[r2SCAN meta-GGA] LaRuSiO5 (P21/c) (remark: the magnetic order is undecided): magnetic moment per atom = 0.12 μB per atom
[r2SCAN meta-GGA] Y4CoSi2 (P-6): mean atomic volume = 23.1 Å³/atom
[r2SCAN+U] Li3Mn8O16 (Pm, No. 6): mean atomic volume = 10.3 Å³/atom
[DFT (PBEsol)] Mn10Ga3Ge3 (P-62m, No. 189): heat of formation = 0.00 eV/atom
[r2SCAN meta-GGA] W3Co2Al (P2, No. 3) (remark: the magnetic order is undecided): largest local moment = 2.12 μB, magnetisation μ0M = 0.31 T, Fermi-level spin polarization magnitude = 14 %, E(lowest non-FM order) − E(FM) = 0.0 meV per magnetic atom
[r2SCAN+rVV10] LiSrCuGeSe4 (001) (I-4, No. 82): surface energy σ = 0.52 J m-2
[r2SCAN meta-GGA] SrV3In5 (P-1, No. 2): heat of formation = -0.20 eV/atom
[r2SCAN+rVV10] MnZnSb2 (P2_1/c, No. 14): largest local moment = 4.20 μB, magnetisation μ0M = 0.00 T, Fermi-level spin polarization magnitude = 0.00 %, E(lowest non-FM order) − E(FM) = -121 meV per magnetic atom
[r2SCAN+rVV10] IrWO5 (P-1, No. 2): crystallographic density Dx = 9.76 g cm⁻³, E_compound − E_competing phases = 112 meV/atom, cohesive energy = 5.96 eV/atom, electronic DOS g(EF) = 0.29 per eV per atom
[r2SCAN meta-GGA] MnFe7 (Im-3m, No. 229): bulk elastic modulus = 160 GPa
[r2SCAN+rVV10] LaNbF7 (P2_1/c, No. 14): mean atomic volume = 12.3 Å³/atom
[r2SCAN meta-GGA] half-Heusler NbRuSb (F-43m): heat of formation = -0.53 eV/atom
[r2SCAN+U] Cu5FeAlRh5O13 (P3m1): crystallographic density Dx = 6.53 g cm⁻³, E_compound − E_competing phases = 46 meV/atom
[r2SCAN+rVV10] Cu4OI2 (C2, No. 5): magnetic moment per atom = 0.00 μB per atom
[r2SCAN meta-GGA] SrCdAlF7 (P2/c, No. 13): heat of formation = -3.58 eV/atom
[r2SCAN+U] SrMn3O4 (Cm, No. 8): heat of formation = -2.20 eV/atom